First-principles data

Q: What does PBEsol give for neutral Nᵢ in Fe₇Pt in #229 (cell size N_atoms = 32)?
A: The electronic density of states near the Fermi level (within about 0.4 eV) is 0.843 states/eV per atom, the spin polarisation near the Fermi level is -18.41 %, the total magnetic moment per cell is 71.56 Bohr magnetons and the largest local magnetic moment (spin contribution) is 2.643 Bohr magnetons.

Task: estimate the HSE06 result for W5MoIr5Cu in Pm.
Answer: electronic density of states near the Fermi level (within about 0.4 eV) 0.459 states/eV per atom

Q: What does rVV10 give for P_Se (site 2 of 2) in S₄Se₂Ti₃ in #156 (1 of 8 replaced)?
A: The electronic density of states near the Fermi level (within about 0.4 eV) is 0.301 states/eV per atom.

Q: What does r²SCAN give for neutral W_Ta (next to 8 Ta) in Ta₇W₅ in #65 (cell size N_atoms = 24)?
A: The electronic density of states near the Fermi level (within about 0.4 eV) is 0.762 states/eV per atom.